Computed values

[LDA] orthorhombic Ba3CaS4 [Cmmm]: calculated Eg = 1.89 eV
[HISS] tetragonal La3Cr2N6 [I4/mmm], (101) surface, 3.7 Å thin film: calculated Eg = 0.00 eV
[RS-DDH] monoclinic NaLiAu2Br4 [P2/m]: calculated Eg = 4.81 eV
[r²SCAN+D4+SOC] rhombohedral Mg2STe [R3m], (11-20) surface, 12.8 Å thin film: calculated Eg = 2.62 eV
[HSE06] hexagonal ScZn2 [P63/mmc], (10-10) surface, 4.5 Å thin film: calculated Eg = 0.00 eV
[LDA] trigonal ScAu2AgGa2 [P-3m1], (11-20) surface, 8.9 Å thin film: calculated Eg = 0.00 eV
[r2SCAN] cubic ReTe2 [Pa-3], (001) surface, 6.5 Å thin film: calculated Eg = 0.00 eV
[HSE06] tetragonal NbNi2Si2 [I4/mmm], (100) surface, 5.4 Å thin film: calculated Eg = 0.00 eV